Computed values

bare Cu(111) surface, reaction [C2H5S]* + Ru(tmm)(CO)3 → [C2H5S]Ru(tmm)(CO)2* + CO (Ru(tmm)(CO)3 = tricarbonyl(trimethylenemethane)ruthenium) at a full inhibitor layer of ethanethiol (bound by EtSH → C2H5S* + ½ H2; 6.1 per nm²), less one molecule per cell,, 1.48 nm² cell, gas at 10 Pa / transition-state theory on r²SCAN+rVV10 (remark: not checked against measurements; with estimated vibrations) / k_B T² d ln k_des/dT for the gaseous product at 250 °C: 0.14 eV / log10 of the frequency factor for desorption of the gaseous product in s⁻¹ at 250 °C: 14.0 / log10 k_des (k_des in s⁻¹) for the gaseous product at 250 °C: 12.6
a-SiO₂ (4.1 OH/nm²), reaction [C2H3O2]* + HfCpCl3 → Cl* + [C2H3O2]Hf(C5H5)Cl2 (HfCpCl3 = trichloro(cyclopentadienyl)hafnium) at a full inhibitor layer of acetic acid (bound by AcOH + OH* → C2H3O2* + H2O; 3.4 per nm²), 1.45 nm² cell, gas at 10 Pa / transition-state theory on optB88-vdW//r²SCAN+rVV10 (remark: not checked against measurements; one patch of a glass that a learned potential made; the slab has a lower form; with estimated vibrations) / k_B T² d ln k_des/dT for the gaseous product at 250 °C: 1.23 eV / log10 k_des (k_des in s⁻¹) for the gaseous product at 250 °C: 8.0
amorphous Si₃N₄ surface with 4.3 F atoms and 4.3 NH groups per nm², reaction N-H* + HfCl4 → N-HfCl3* + HCl, 1.16 nm² cell, gas at 10 Pa / transition-state theory on ωB97M-V//r²SCAN+rVV10 (remark: not checked against measurements; its edge-sharing tetrahedra may be unusually reactive; one patch of a glass that a learned potential made; the slab has a lower form; with estimated vibrations) / k_B T² d ln k_des/dT for the gaseous product at 250 °C: 0.32 eV / log10 k_des (k_des in s⁻¹) for the gaseous product at 250 °C: 11.7
a-Al₂O₃ (7.2 OH/nm²), reaction [CH3O3S]* + MoCl5 → Cl* + [CH3O3S]MoCl4 at a full inhibitor layer of methanesulfonic acid (bound by MeSO3H + OH* → CH3SO3* + H2O; 3.6 per nm²), 1.11 nm² cell, gas at 10 Pa / transition-state theory on rev-vdW-DF2//r²SCAN+rVV10 (remark: not checked against measurements; in the adsorbed product the ligand only bridges to the surface; one patch of a glass that a learned potential made; the slab has a lower form; with estimated vibrations) / k_B T² d ln k_des/dT for the gaseous product at 400 °C: 1.09 eV / log10 k_des (k_des in s⁻¹) for the gaseous product at 400 °C: 12.6
Si(100)-(2×1), with one H on each dimer atom, reaction [C4H9O3P]H* + Ru(EtCp)2 → [C4H9O3P]Ru(EtCp)* + EtCpH (Ru(EtCp)2 = bis(ethylcyclopentadienyl)ruthenium) at a full inhibitor layer of butylphosphonic acid (bound by BuPO3H2 + H* → PC4H10O3* + H2; 5.1 per nm²), less one molecule per cell,, 1.18 nm² cell, gas at 10 Pa / transition-state theory on r²SCAN+rVV10 (remark: not checked against measurements; with estimated vibrations) / k_B T² d ln k_des/dT for the gaseous product at 250 °C: 1.05 eV / log10 of the frequency factor for desorption of the gaseous product in s⁻¹ at 250 °C: 17.7 / log10 k_des (k_des in s⁻¹) for the gaseous product at 250 °C: 7.6
a-TiO₂ (4.1 OH/nm²), reaction [C6H5N]H* + Ru(EtCp)2 → [C6H5N]Ru(EtCp)* + EtCpH (Ru(EtCp)2 = bis(ethylcyclopentadienyl)ruthenium) at a full inhibitor layer of aniline (bound by aniline + OH* → C6H6N* + H2O; 2.7 per nm²), 1.46 nm² cell, gas at 10 Pa / transition-state theory on optB88-vdW//r²SCAN+rVV10 (remark: not checked against measurements; one patch of a glass that a learned potential made; the separated products may be too high; with estimated vibrations) / k_B T² d ln k_des/dT for the gaseous product at 250 °C: 0.85 eV / log10 k_des (k_des in s⁻¹) for the gaseous product at 250 °C: 10.1
a-Ta₂O₅ (4.7 OH/nm²), reaction OH* + BuSH → SBu* + H2O (BuSH = butanethiol), 1.27 nm² cell, gas at 10 Pa / transition-state theory on ωB97M-V//r²SCAN+rVV10 (remark: not checked against measurements; one patch of a glass that a learned potential made; the slab has a lower form) / k_B T² d ln k_des/dT for the gaseous product at 250 °C: 0.66 eV / log10 k_des (k_des in s⁻¹) for the gaseous product at 250 °C: 9.6
wurtzite CoO(0001) with 5.7 bridging OH per nm² (a model of cobalt's native oxide), reaction Ru(EtCp)2 → C14H17Ru* + H* (by C-H scission, and then H2O leaves to the gas; Ru(EtCp)2 = bis(ethylcyclopentadienyl)ruthenium) at a full inhibitor layer of aniline (bound by aniline + OH* → C6H6N* + H2O; 3.6 per nm²), less one molecule per cell,, 1.40 nm² cell, gas at 10 Pa / transition-state theory on rev-vdW-DF2//r²SCAN+rVV10 (remark: not checked against measurements; other bonds change too; the reference layer relaxed to a lower form; this method nearly closes the oxide's gap; with estimated vibrations) / k_B T² d ln k_des/dT for the gaseous product at 250 °C: 0.93 eV / log10 k_des (k_des in s⁻¹) for the gaseous product at 250 °C: 8.1
a-HfO₂ (6.7 OH/nm²), reaction OH* + EtSH → SEt* + H2O (EtSH = ethanethiol), 1.19 nm² cell, gas at 10 Pa / transition-state theory on ωB97M-V//r²SCAN+rVV10 (remark: not checked against measurements; one patch of a glass that a learned potential made) / k_B T² d ln k_des/dT for the gaseous product at 250 °C: 0.88 eV / log10 k_des (k_des in s⁻¹) for the gaseous product at 250 °C: 7.8
Cu₂O(100) with 5.6 bridging OH/nm² (model of native copper oxide), reaction C5H7O2* + H* → Hacac at a full inhibitor layer of acetylacetone (enol) (bound by Hacac + OH* → C5H7O2* + H2O; 2.8 per nm²), 1.43 nm² cell / transition-state theory on optB88-vdW//r²SCAN+rVV10 (remark: r2SCAN+rVV10 missed its lab check on layers' densities and losses) / k_B T² d ln k_des/dT for the gaseous product at 250 °C: 1.21 eV / log10 k_des (k_des in s⁻¹) for the gaseous product at 250 °C: 6.8
amorphous WO₃ with an OH density of 4.1 nm⁻², as a model of native W oxide, reaction O-H* + Hf(MeCp)2Me2 → O-Hf(MeCp)2Me* + CH4 (Hf(MeCp)2Me2 = dimethylbis(methylcyclopentadienyl)hafnium), 1.46 nm² cell, gas at 10 Pa / transition-state theory on r²SCAN+rVV10 (remark: not checked against measurements; one patch of a glass that a learned potential made) / k_B T² d ln k_des/dT for the gaseous product at 250 °C: 0.07 eV / log10 of the frequency factor for desorption of the gaseous product in s⁻¹ at 250 °C: 13.3 / log10 k_des (k_des in s⁻¹) for the gaseous product at 250 °C: 12.6
bare Mo(110) surface, reaction [O]* + Ru(tmm)(CO)3 → [O]Ru(tmm)(CO)2* + CO (Ru(tmm)(CO)3 = tricarbonyl(trimethylenemethane)ruthenium) at a full inhibitor layer of acetic acid (bound by AcOH → C2H3O* + O* + ½ H2; 3.9 per nm²), less one molecule per cell,, 1.54 nm² cell, gas at 10 Pa / transition-state theory on rev-vdW-DF2//r²SCAN+rVV10 (remark: not checked against measurements; with estimated vibrations) / k_B T² d ln k_des/dT for the gaseous product at 250 °C: 1.85 eV / log10 k_des (k_des in s⁻¹) for the gaseous product at 250 °C: -1.4
bare W(110) surface, reaction [C2H3O2]* + Mo(C6H6)2 → [C2H3O2]Mo(C6H6)* + C6H6 at a full inhibitor layer of acetic acid (bound by AcOH → C2H3O2* + ½ H2; 7.4 per nm²), 1.48 nm² cell, gas at 10 Pa / transition-state theory on rev-vdW-DF2//r²SCAN+rVV10 (remark: not checked against measurements; with estimated vibrations) / k_B T² d ln k_des/dT for the gaseous product at 250 °C: 0.59 eV / log10 k_des (k_des in s⁻¹) for the gaseous product at 250 °C: 11.0
hydroxylated m-ZrO₂(1̄11) with 4.5 × 10¹⁴ bridging OH/cm², reaction OH* + EtOH → OEt* + H2O (EtOH = ethanol), 1.33 nm² cell, gas at 10 Pa / transition-state theory on rev-vdW-DF2//r²SCAN+rVV10 (remark: not checked against measurements; an upper limit) / k_B T² d ln k_des/dT for the gaseous product at 250 °C: 1.09 eV / log10 k_des (k_des in s⁻¹) for the gaseous product at 250 °C: 6.4
(3 NH₂ + 1 NH₃) per 4 top Al atoms on AlN(0001), reaction Ru(dmbd)(CO)3 → Ru(dmbd)(CO)2* + CO (Ru(dmbd)(CO)3 = tricarbonyl(2,3-dimethylbutadiene)ruthenium), 1.00 nm² cell, gas at 10 Pa / transition-state theory on r²SCAN+rVV10 (remark: not checked against measurements; the polar slab has an unscreened field) / k_B T² d ln k_des/dT for the gaseous product at 250 °C: 0.13 eV / log10 of the frequency factor for desorption of the gaseous product in s⁻¹ at 250 °C: 13.7 / log10 k_des (k_des in s⁻¹) for the gaseous product at 250 °C: 12.5
amorphous MoO₃ with 4.1 OH/nm² (model of the native oxide on Mo), reaction C3H9OSi* + H2 → C3H10OSi + H* at a full inhibitor layer of (dimethylamino)trimethylsilane (bound by SiMe3(NMe2) + H* → SiC3H9* + C2H7N; 2.7 per nm²), 1.46 nm² cell, gas at 10 Pa / transition-state theory on r²SCAN+rVV10 (remark: this method missed its lab check on layers' densities and losses; one patch of a glass that a learned potential made) / k_B T² d ln k_des/dT for the gaseous product at 250 °C: 0.56 eV / log10 of the frequency factor for desorption of the gaseous product in s⁻¹ at 250 °C: 17.5 / log10 k_des (k_des in s⁻¹) for the gaseous product at 250 °C: 12.2
bare Ru(0001) surface, reaction C5H14NSi* + H2 → SiMe3(NMe2) + H* at a full inhibitor layer of (dimethylamino)trimethylsilane (bound by SiMe3(NMe2) → SiC5H14N* + ½ H2; 1.9 per nm²), 1.57 nm² cell, gas at 10 Pa / transition-state theory on rev-vdW-DF2//r²SCAN+rVV10 (remark: r2SCAN+rVV10 missed its lab check on layers' densities and losses) / k_B T² d ln k_des/dT for the gaseous product at 250 °C: 0.88 eV / log10 k_des (k_des in s⁻¹) for the gaseous product at 250 °C: 10.1